{"formula": "Sn3N4", "sg": "P31c", "xc": "MACE-MPA-0 (machine-learned potential)", "E_f [eV atom⁻¹]": 0.24}